M11 gives Yb2O2Se [P-3m1] (remark: 4f levels left out) a calculated band gap Eg of 7.42 eV.

r²SCAN+rVV10 gives CrMo3C2N2 [P3m1] a calculated band gap Eg of 0.00 eV.

HSE06 predicts that a (100)-oriented surface of MgIrGe [P4/nmm] (film thickness 8.2 Å) has a calculated band gap Eg of 0.00 eV.

HSE03 predicts that the (100) surface of Cs2PdHgCl6 [I4/mmm] (3.7 Å film) has a calculated band gap Eg of 2.85 eV.

GW (G0W0@r²SCAN) gives SnPt3S8 [P2/m] a calculated band gap Eg of 2.01 eV.

HSE06 gives Cs4Ba2Cl4IBr3 [Amm2] a calculated band gap Eg of 5.02 eV.

HSE06 gives K2Sn4Se5S3 [P1] a calculated band gap Eg of 2.26 eV.

r2SCAN predicts that a (11-20)-oriented surface of B2PSb [R3m] (film thickness 5.2 Å) has a calculated band gap Eg of 0.00 eV.

PBEsol gives LaNi2Si2 [P4/nmm] a calculated band gap Eg of 0.00 eV.

HSE06 gives the (110) surface of Pt [I4/mmm] (16.6 Å film) a calculated band gap Eg of 0.00 eV. In the lab, bulk Pt (Fm-3m) shows a band gap of 0 eV (a metal, no gap).

HSE06+D3 gives a freestanding sheet of P2S3 [Pmn2_1] (4-layer-thick film) a calculated band gap Eg of 3.42 eV.

r2SCAN gives a (111)-oriented film of Pd2Ni6N (~8 Å thick, indexed on the ordered crystal's axes, outermost Ni replaced by V) a calculated band gap Eg of 0.00 eV.

HSE06 gives the (110) surface of WTiO4 [I41md] (7.1 Å film) (remark: doubtful) a calculated band gap Eg of 0.28 eV.

HSE12s predicts that a (10-10)-oriented surface of Cu3Ge [P6_3/mmc] (film thickness 13.6 Å) has a calculated band gap Eg of 0.00 eV.

r2SCAN predicts that a (100)-oriented surface of LaAuN [P4/nmm] (film thickness 3.6 Å) has a calculated band gap Eg of 0.00 eV.

HSE06 gives a (11-20)-oriented surface of BaAu6Ge [R-3m] (film thickness 10.2 Å) a calculated band gap Eg of 0.00 eV.